Computed values

crystal  space group  system  theory  remark  result
Mn$_3$Mg$_3$Se$_4$Te$_2$  P3m1  +3% biaxial strain in the (0001) plane, other dimensions held  DFT (PBEsol)  not the ground state  wavenumber of the lowest-lying optical phonon at the Brillouin zone centre (negative if imaginary) 23.52 cm⁻¹
Mg$_2$H$_2$O$_3$  P-3m1  -1% uniaxial strain along [11-20]  HSE06+D3  -  wavenumber of the lowest-lying optical phonon at the Brillouin zone centre (negative if imaginary) 150.1 cm⁻¹
Co$_2$Mo  Immm  -  r2SCAN meta-GGA  doubtful  wavenumber of the lowest-lying optical phonon at the Brillouin zone centre (negative if imaginary) 155.0 cm⁻¹
InNb$_8$  Fmmm  -  SevenNet-l3i5 (machine-learned potential)  -  wavenumber of the lowest-lying optical phonon at the Brillouin zone centre (negative if imaginary) 61.36 cm⁻¹
ordered Hg$_{0.25}$Zn$_{0.75}$Se  P-43m  -  optB86b-vdW  -  wavenumber of the lowest-lying optical phonon at the Brillouin zone centre (negative if imaginary) 32.17 cm⁻¹
Sr2Ca2Mg2AsP3  Cm  +0.75% shear strain between [001] and [010]  MACE-MPA-0 (machine-learned potential)  -  wavenumber of the lowest-lying optical phonon at the Brillouin zone centre (negative if imaginary) 70.20 cm⁻¹
VCsS$_2$  C2/c  -3% uniaxial strain along [010], other dimensions held  SevenNet-l3i5 (machine-learned potential)  -  wavenumber of the lowest-lying optical phonon at the Brillouin zone centre (negative if imaginary) 36.15 cm⁻¹
MgLu3O  Pm-3m  -  MACE-MPA-0 (machine-learned potential)  -  wavenumber of the lowest-lying optical phonon at the Brillouin zone centre (negative if imaginary) 80.85 cm⁻¹
trigonal HfSnTe₄  P3m1, trigonal  -  HSE06+D3(BJ)  -  wavenumber of the lowest-lying optical phonon at the Brillouin zone centre (negative if imaginary) 22.90 cm⁻¹
Ba2CoAuN  P4/mmm  at 3 GPa  PET-OMat-S (machine-learned potential)  -  wavenumber of the lowest-lying optical phonon at the Brillouin zone centre (negative if imaginary) 40.49 cm⁻¹
LiAu$_4$Ni  P4/mmm  -  HSE06 hybrid DFT  -  wavenumber of the lowest-lying optical phonon at the Brillouin zone centre (negative if imaginary) 41.94 cm⁻¹
Sn$_4$NiPd$_2$  R-3m  -  MACE-MPA-0 (machine-learned potential)  -  wavenumber of the lowest-lying optical phonon at the Brillouin zone centre (negative if imaginary) 61.67 cm⁻¹
AgAl4  I4/m  -  DFT (PBEsol)  -  wavenumber of the lowest-lying optical phonon at the Brillouin zone centre (negative if imaginary) 98.69 cm⁻¹
KFrF$_2$  R-3m  -  r2SCAN+D3(BJ)  -  wavenumber of the lowest-lying optical phonon at the Brillouin zone centre (negative if imaginary) 68.83 cm⁻¹; average electronic part of the relative permittivity 2.288; long-wavelength index of refraction (isotropic average) 1.513; birefringence (n$_e$ − n$_o$) -0.033
CdP$_2$  Pna2$_1$  -1.2% biaxial strain in the (001) plane  r2SCAN meta-GGA  -  wavenumber of the lowest-lying optical phonon at the Brillouin zone centre (negative if imaginary) 57.29 cm⁻¹
AlCu$_2$PdPt$_2$Ti$_3$  Amm2  -  DFT (PBEsol)  -  wavenumber of the lowest-lying optical phonon at the Brillouin zone centre (negative if imaginary) 70.55 cm⁻¹
RhTi$_6$Te$_2$  P-62m  -  PET-OMat-S (machine-learned potential)  -  wavenumber of the lowest-lying optical phonon at the Brillouin zone centre (negative if imaginary) 89.04 cm⁻¹
TiCa$_2$O$_4$  I4/mmm  -  DFT (PBEsol)  -  wavenumber of the lowest-lying optical phonon at the Brillouin zone centre (negative if imaginary) -38.27 cm⁻¹
AlBiCu$_2$OSe$_3$  P1  -  SevenNet-0 (machine-learned potential)  -  wavenumber of the lowest-lying optical phonon at the Brillouin zone centre (negative if imaginary) 45.31 cm⁻¹
SnCsCl$_3$  I4/mcm  -  MACE-MPA-0 (machine-learned potential)  -  wavenumber of the lowest-lying optical phonon at the Brillouin zone centre (negative if imaginary) -70.04 cm⁻¹
VPbO2  R-3m  +2% uniaxial strain along [11-20]  SevenNet-l3i5 (machine-learned potential)  -  wavenumber of the lowest-lying optical phonon at the Brillouin zone centre (negative if imaginary) 47.95 cm⁻¹
HfPdIn  Cmcm  -  DFT (PBEsol)  -  wavenumber of the lowest-lying optical phonon at the Brillouin zone centre (negative if imaginary) 58.99 cm⁻¹; λ 0.613; electron mean free path at 300 K 3.708 nm
Cd$_2$Pb$_2$S$_3$Te  Cm  +0.8% uniaxial strain along [010]  HSE06 hybrid DFT  -  wavenumber of the lowest-lying optical phonon at the Brillouin zone centre (negative if imaginary) -44.45 cm⁻¹
1T-NbTe$_2$  P-3m1  +2.25% uniaxial strain along [11-20]  rVV10  -  wavenumber of the lowest-lying optical phonon at the Brillouin zone centre (negative if imaginary) 103.0 cm⁻¹
AgCuIn  I4mm  -  r2SCAN meta-GGA  -  wavenumber of the lowest-lying optical phonon at the Brillouin zone centre (negative if imaginary) 104.6 cm⁻¹
K$_6$O$_2$Se  P-31m  -  r2SCAN meta-GGA  -  wavenumber of the lowest-lying optical phonon at the Brillouin zone centre (negative if imaginary) 22.72 cm⁻¹
2H-NbSe$_2$  -  +3% biaxial strain in the (0001) plane  r2SCAN+D3(BJ)  -  wavenumber of the lowest-lying optical phonon at the Brillouin zone centre (negative if imaginary) 18.40 cm⁻¹
VS$_2$  R-3m  -  HSE06+D3(BJ)  -  wavenumber of the lowest-lying optical phonon at the Brillouin zone centre (negative if imaginary) 210.5 cm⁻¹
ordered Hf$_{0.5}$Zr$_{1.5}$P  I4mm  -  r2SCAN meta-GGA  -  wavenumber of the lowest-lying optical phonon at the Brillouin zone centre (negative if imaginary) 97.97 cm⁻¹
Sr2HfPtO6  C2/m  -  SevenNet-l3i5 (machine-learned potential)  -  wavenumber of the lowest-lying optical phonon at the Brillouin zone centre (negative if imaginary) 48.49 cm⁻¹
AuK$_2$Cs$_3$Sb$_2$  R-3m  +2.4% biaxial strain in the (0001) plane, other dimensions held  r2SCAN meta-GGA  -  wavenumber of the lowest-lying optical phonon at the Brillouin zone centre (negative if imaginary) 30.70 cm⁻¹; average electronic part of the relative permittivity 6.233; long-wavelength index of refraction (isotropic average) 2.497
ordered VS$_{1.5}$Te$_{0.5}$  P3m1  on the lattice of Ge2S3Te  r2SCAN+rVV10  -  wavenumber of the lowest-lying optical phonon at the Brillouin zone centre (negative if imaginary) -118.0 cm⁻¹